DFT results

- Pt2Sn3 (#194): r²SCAN resistivity at 300 K 15.0 μΩ cm
- alpha-WB: PBEsol with spin–orbit coupling resistivity at 300 K 17.0 μΩ cm [expt.: WB (β, orthorhombic Bf CrB-type, Cmcm): resistivity 25 μΩ cm]
- Sr2Cu3AlGe4 (#115): r²SCAN resistivity at 300 K 21.0 μΩ cm
- Ti4P3 (#220): r²SCAN resistivity at 300 K 69.0 μΩ cm
- Y5Si3 (#193): r²SCAN resistivity at 300 K 130.0 μΩ cm [expt.: resistivity 102 μΩ cm (293 K)]
- SrPt4Ge12 (#204): PBEsol with spin–orbit coupling resistivity at 300 K 92.0 μΩ cm
- Ta3MnRu4 (#47): GGA-PBEsol resistivity at 300 K 54.0 μΩ cm
- LaZn2 (Imma): r²SCAN resistivity at 300 K 83.0 μΩ cm
- YAl2Ge2 (#164): r²SCAN resistivity at 300 K 18.0 μΩ cm
- Ti2GaC MAX phase (P63/mmc): r²SCAN resistivity at 300 K 15.0 μΩ cm
- YCu2 (#74): r²SCAN resistivity at 300 K 31.0 μΩ cm
- YIrSi3 (#107): PBEsol with spin–orbit coupling resistivity at 300 K 27.0 μΩ cm
- LaIr2GeSi (#107): r²SCAN resistivity at 300 K 17.0 μΩ cm
- Ca2Pt4P3 (#119): PBEsol with spin–orbit coupling (remark: Its bands change steeply within kT of the Fermi level, as in a semimetal, so the values depend strongly on where the functional puts the bands' edges) resistivity at 300 K 400.0 μΩ cm
- LaPdPb (P-62m): PBEsol with spin–orbit coupling resistivity at 300 K 51.0 μΩ cm
- orthorhombic CuS (Cmcm): r²SCAN resistivity at 300 K 31.0 μΩ cm
- Sc3PtAl3Ge2 (#189): r²SCAN resistivity at 300 K 59.0 μΩ cm
- hexagonal WC (P-6m2): PBEsol with spin–orbit coupling resistivity at 300 K 13.0 μΩ cm [expt.: resistivity 19.2 μΩ cm (WC type)]
- ScNiCu (Cmcm): r²SCAN resistivity at 300 K 20.0 μΩ cm
- LiRhIn2 (#225): r²SCAN resistivity at 300 K 8.7 μΩ cm
- Zr8RhPd3 (#123): r²SCAN resistivity at 300 K 33.0 μΩ cm
- LaMn2Ge2 (I4/mmm): GGA-PBEsol resistivity at 300 K 200.0 μΩ cm
- ErCo2B2 (#139): r²SCAN resistivity at 300 K 13.0 μΩ cm
- Ca2Pt3Zn (#166): r²SCAN resistivity at 300 K 15.0 μΩ cm
- Y5Ge3 (#193): r²SCAN resistivity at 300 K 130.0 μΩ cm [expt.: resistivity 130 μΩ cm (298 K)]
- BaMg2Au2 (#139): PBEsol with spin–orbit coupling resistivity at 300 K 18.0 μΩ cm
- Ba3GaAlGe2 (Imm2): r²SCAN resistivity at 300 K 100.0 μΩ cm
- Ti2AlC (#160): r²SCAN resistivity at 300 K 14.0 μΩ cm [expt.: Ti2AlC (211 MAX phase, P63/mmc): resistivity 36 μΩ cm (300 K)]
- SrAuSi3 (#107): r²SCAN resistivity at 300 K 23.0 μΩ cm
- Pt3Te2 (#155): PBEsol with spin–orbit coupling resistivity at 300 K 23.0 μΩ cm
- testibiopalladite (PdSbTe): r²SCAN resistivity at 300 K 29.0 μΩ cm
- NiRu3Al4 (#47): r²SCAN resistivity at 300 K 9.3 μΩ cm